DFT results

Within r2SCAN, Cl at the Au Σ11 (113) symmetric tilt GB with [1-10] tilt axis (fcc) (solute on the Au site 1.4 Å away from the interface plane, boundary area of 0.71 nm² per solute atom) (remark: this method missed its lab check) is found to have a segregation energy ΔE_seg from a bulk Au substitutional site (negative if bound) of -0.36 eV.